{"compound": "a-InGaZnO₄ (low density, 5.24 g/cc)", "system": "O atom (neighbours Ga at 1.83 Å (which has 4 O), Ga at 1.86 Å (3 O), In at 2.22 Å (6 O); 3.11 Å from the defect) at an O vacancy (charge +1; the missing O was bonded to 2 In and 1 Ga; nearest metals In at 2.4 Å, In at 2.5 Å, Ga at 3.1 Å, Ga at 3.1 Å and In at 3.5 Å)", "method": "r2SCAN", "remark": "a learned potential made the glass; this form is never the stable one in HSE06", "s-projected atomic spin population (PAW sphere) [electrons]": 0.006, "p-projected spin density integrated over the atomic PAW sphere [electrons]": 0.056}
{"compound": "reactant-complex minimum on the gas-phase potential energy surface for C₆H₅NH₂ + SiCl(OSiH₃)₃ → HCl + Si(OSiH₃)₃(NHC₆H₅)", "system": "singlet; second reactant: a molecular model of a chloride; surface modeled: silica", "method": "PW6B95-D3(BJ)//ωB97X-D3(BJ)", "remark": "not checked against measurements", "relative enthalpy at 298 K (vs. separated reactants) [kJ/mol]": -32.0}
{"compound": "4H-SiC", "space_group": "P63mc", "system": "P on C's site, in its lowest form at each charge", "method": "HSE06", "remark": "not checked against measurements", "lowest diagonal component of the elastic dipole tensor in its principal axes, for charge state +1 and a Fermi level at the valence band edge (positive if it swells the crystal) [eV]": 13.9, "P2 (principal elastic dipole components ordered P1 ≤ P2 ≤ P3, positive = expansive), q = +1, EF = E_VBM [eV]": 18.1, "highest principal component of the elastic dipole tensor, P_max (charge state +1, Fermi level at the valence band maximum, positive for expansion of the host) [eV]": 18.1}
{"compound": "SrTiO₃ in the perovskite structure with 1 La and 1 Al substituting for Sr and Ti, respectively, per 4 f.u.", "system": "-3% biaxially strained (001) film, most favorable arrangement found, P2 structure, a ≤ b in the pseudocubic setting, single-domain fixed-strain response at 0 K", "method": "PBEsol", "remark": "the same calculation in r2SCAN+rVV10 missed its lab check; for one orientation of the dopants; r2SCAN+rVV10 missed a lab check of how strain shifts anatase's soft mode; omits the quantum motion that keeps real SrTiO3 non-polar", "out-of-plane induced polarization at 1 MV/cm (softer sense) [μC cm⁻²]": 9.65, "ESD (1 MV/cm, field normal to film, softer sense) [J/cm³]": 4.28}
{"compound": "one added water molecule (whole or as two hydroxyls) in amorphous In-Ga oxide (In:Ga = 1:5)", "system": "at a site beside a void where it rests at charge 0 as two hydroxyls, with O bonded to Ga at 1.89 Å, In at 2.20 Å, Ga at 2.26 Å, and O bonded to Ga at 1.93 Å, Ga at 1.94 Å", "method": "DD-PBE0", "remark": "a learned potential made the glass; not checked against measurements, and a related check on crystals missed; one site in one model", "energy of the hydroxyl pair with respect to the undissociated molecule [eV]": -0.65}
{"compound": "m-hafnium oxide", "system": "fluorine–fluorine complex (FO–FO), charge -1, spin 1/2, on the O site with 3 Hf at a mean 2.08 Å and the O site with 3 Hf at a mean 2.08 Å, about C1 symmetry, nucleus: O with 4 Hf at 2.13 to 2.19 Å, 2.18 Å from the atom with the most spin", "method": "HSE06", "remark": "the sign means little, as η is near 1", "e²qQ/h for ¹⁷O [MHz]": -1.08, "quadrupole asymmetry parameter": 0.95}
{"compound": "CsCl-type NiAl(110) / 6 atomic planes of Ta-terminated anti-CdI2-type Ta2N(0001) / CsCl-type NiAl(110) junction", "system": "stacking sequence from the bottom, 8:11:8 surface-cell match, coherency strain at most 3.2%, relative azimuthal rotation of close-packed rows between neighbours 8° then 8°", "method": "r2SCAN", "remark": "an idealized interface", "interface distance d_int between Ta₂N and the bottom NiAl [angstrom]": 2.29, "shortest Al-N distance across the bottom Ta₂N/NiAl interface [angstrom]": 3.62, "shortest Al-Ta distance across the bottom Ta₂N/NiAl interface [angstrom]": 2.63, "shortest Ni-N distance across the bottom Ta₂N/NiAl interface [angstrom]": 3.44, "shortest Ni-Ta distance across the bottom Ta₂N/NiAl interface [angstrom]": 2.50}
{"compound": "gas-phase dissociative ionization e⁻ + ZrF(NMe2) → ZrF⁺ + NMe2 + 2 e⁻", "method": "CCSD(T)//ωB97X-D3(BJ)", "remark": "not checked against measurements; a ground state's spin is unsure", "0 K thermochemical threshold energy [eV]": 10.64}
{"compound": "amorphous SiO2 with 4.1 OH per nm²", "system": "reaction O-H* + HfCp2Cl2 → O-Hf(C5H5)Cl2* + CpH (HfCp2Cl2 = dichlorobis(cyclopentadienyl)hafnium), 1.45 nm² cell", "method": "ωB97M-V//r²SCAN+rVV10", "remark": "r2SCAN+rVV10 missed its lab check on barriers; a higher saddle may lie on the way; one patch of a glass that a learned potential made; the slab has a lower form", "TS energy relative to separated reactants [eV]": 0.19}
{"compound": "perovskite modification of SrTiO₃", "system": "(001) film clamped to the lattice of LaNiO3, space group I4cm, pseudocubic axes a ≤ b, single domain at 0 K and fixed strain", "method": "PBEsol", "remark": "the same calculation in r2SCAN+rVV10 missed its lab check; the cell is polar, so this may be a frozen ferroelectric's response; omits the quantum motion that keeps real SrTiO3 non-polar", "cross-plane relative permittivity εr from the D–E chord between ±1 MV/cm": 45.1, "induced OOP polarization at 1 MV/cm (dielectrically stiffer sense) [μC cm⁻²]": 3.48, "volumetric energy storage density (ESD) at 1 MV/cm across the film thickness in the stiffer bias polarity [J/cm³]": 1.68}
{"compound": "gaseous RuO(OH)", "system": "name: hydroxooxoruthenium", "method": "r²SCAN-D4//ωB97X-D3(BJ)", "remark": "not checked against measurements; a ground state's spin is unsure", "VIE [eV]": 8.47, "ionization energy (adiabatic) [eV]": 8.45, "E(neutral) − E(anion) with both at the neutral equilibrium geometry [eV]": 1.40, "EA (adiabatic) [eV]": 1.57, "VDE of the anion [eV]": 1.59}
{"compound": "splitting of CCHCCHO* into co-products CCHO* and CHC* on the (321) face of molybdenum", "method": "non-spin-polarized r²SCAN+rVV10//rev-vdW-DF2 in VASP", "remark": "the same calculation in rev-vdW-DF2 missed its lab check; these minima needn't be the lowest", "Ea (forward, from the last local minimum before the TS) [eV]": 0.090, "reverse activation energy relative to the adjacent product-side local minimum [eV]": 0.890}